First-principles data

| compound | symmetry | system | theory | remark | formation energy [eV] |
|---|---|---|---|---|---|
| MnC2N2S2 | P-1 | neutral V_{S} defect, 28-atom cell, chemical potentials of the pure elements | MACE-MPA-0 (machine-learned potential) | doubtful: it includes the strain energy of another functional's geometry | 1.3 |